DFT-r2SCAN predicts that the OsScSi(112̄1) surface (#189) has a ΔE_ads of undissociated N₂ at the r²SCAN level of -1.03 eV. DFT-r2SCAN gives Pd5CdSe (P4/mmm) a mean atomic volume of 16 Å3/atom. optB86b-vdW gives CsLiO (#64) a mean atomic volume of 20 Å3/atom. DFT-r2SCAN predicts that BeMoO4 (I-4) has a mean atomic volume of 19 Å3/atom.